Within r2SCAN+rVV10, InSb2Se4Cl (C2/m) is found to have a Vzz(In) of -9.34 ×10²¹ V/m², an EFG asymmetry parameter η at the In site of 0.43, an absolute value of the nuclear quadrupole coupling constant of indium of 174 MHz, a maximum indium nuclear quadrupole resonance (NQR) frequency of 28.6 MHz, a Vzz(Cl) of -7.82 ×10²¹ V/m² and an EFG asymmetry parameter η at the Cl site of 0.66.
YAuGa (P-6m2) was studied in r²SCAN, where its Vzz(Ga) equals 8.16 ×10²¹ V/m², its EFG asymmetry parameter η at the Ga site equals 0.00, its absolute value of the nuclear quadrupole coupling constant of gallium equals 33.7 MHz and its maximum gallium nuclear quadrupole resonance (NQR) frequency equals 16.9 MHz.
ZrNb2Ga2 (P4/mbm) was studied in r²SCAN, where its Vzz(Zr) equals 2.91 ×10²¹ V/m², its EFG asymmetry parameter η at the Zr site equals 0.00, its absolute value of the nuclear quadrupole coupling constant of zirconium equals 12.4 MHz, its maximum zirconium nuclear quadrupole resonance (NQR) frequency equals 3.71 MHz, its Vzz(Nb) equals -4.19 ×10²¹ V/m² and its EFG asymmetry parameter η at the Nb site equals 0.43.
Within r2SCAN+rVV10, La4CoSb2 (I4/mmm) is found to have a Vzz(Co) of -13.8 ×10²¹ V/m², an EFG asymmetry parameter η at the Co site of 0.00, an absolute value of the nuclear quadrupole coupling constant of cobalt of 140 MHz, a maximum cobalt nuclear quadrupole resonance (NQR) frequency of 29.9 MHz, a Vzz(Sb) of -2.74 ×10²¹ V/m² and an EFG asymmetry parameter η at the Sb site of 0.00.
Ti5Co6Ga (Immm) was studied in r²SCAN, where its Vzz(Ga) equals -1.36 ×10²¹ V/m², its EFG asymmetry parameter η at the Ga site equals 0.45, its absolute value of the nuclear quadrupole coupling constant of gallium equals 5.60 MHz and its maximum gallium nuclear quadrupole resonance (NQR) frequency equals 2.89 MHz.
LiNb3O8 (lithium triniobate) (Cm) was studied in r²SCAN, where its Vzz(Li) equals -0.047 ×10²¹ V/m², its EFG asymmetry parameter η at the Li site equals 0.86, its absolute value of the nuclear quadrupole coupling constant of lithium equals 0.046 MHz and its maximum lithium nuclear quadrupole resonance (NQR) frequency equals 0.026 MHz.
Mn4FeGa (C2/m) was studied in r²SCAN, where its Vzz(Fe) equals -2.08 ×10²¹ V/m², its EFG asymmetry parameter η at the Fe site equals 0.77, its Vzz(Ga) equals -2.76 ×10²¹ V/m², its EFG asymmetry parameter η at the Ga site equals 0.26, its absolute value of the nuclear quadrupole coupling constant of gallium equals 11.4 MHz and its maximum gallium nuclear quadrupole resonance (NQR) frequency equals 5.76 MHz.
Within r2SCAN+rVV10, LiGaZrCl6 (P-31c) is found to have a Vzz(Li) of -0.008 ×10²¹ V/m², an EFG asymmetry parameter η at the Li site of 0.00, an absolute value of the nuclear quadrupole coupling constant of lithium of 0.0077 MHz, a maximum lithium nuclear quadrupole resonance (NQR) frequency of 0.0038 MHz, a Vzz(Ga) of -0.27 ×10²¹ V/m² and an EFG asymmetry parameter η at the Ga site of 0.00.